We ran r2SCAN on RhPdZnIn (#47) and found that its states at the Fermi level is 0.22 per eV per atom.
When Cs2NaCaF6 (Fm-3m) is calculated with r2SCAN, the states at the Fermi level is 1.39 per eV per atom.
When Sr2Ca2In2N (I41/amd) is calculated with r2SCAN, the states at the Fermi level is 0.31 per eV per atom.
When Pd5AuIn4 (P4/mmm) is calculated with r2SCAN, the states at the Fermi level is 0.32 per eV per atom.
When LaSn2Se4 (Cmcm) is calculated with r2SCAN+rVV10, the states at the Fermi level is 0.46 per eV per atom.
We ran r2SCAN on YPd4In2Al (#166) and found that its states at the Fermi level is 0.38 per eV per atom.
When lanthanum diiodide (#139) is calculated with r2SCAN+rVV10, the states at the Fermi level is 0.38 per eV per atom.
We ran r2SCAN on SrZnGe2 (#63) and found that its states at the Fermi level is 0.26 per eV per atom.
When Sc3InCN (P-3m1) is calculated with r2SCAN, the states at the Fermi level is 0.47 per eV per atom.
When UIr3B2 (#191) is calculated with r2SCAN, the states at the Fermi level is 0.37 per eV per atom.
When Ca2Pd2P (#71) is calculated with r2SCAN, the states at the Fermi level is 0.20 per eV per atom.
We ran r2SCAN+rVV10 on Y4GaGeTe2 (#10) and found that its states at the Fermi level is 0.51 per eV per atom.
We ran r2SCAN on Mg2AgAl3 (#166) and found that its states at the Fermi level is 0.38 per eV per atom.
When CoMn2RuN4 (#1) is calculated with r2SCAN, the states at the Fermi level is 0.44 per eV per atom.
When Zr2Ru5InB2 (#127) is calculated with r2SCAN, the states at the Fermi level is 0.63 per eV per atom.
When Ni3Mn2Cr(PO4)6 (#1) is calculated with r2SCAN+U, the states at the Fermi level is 0.12 per eV per atom.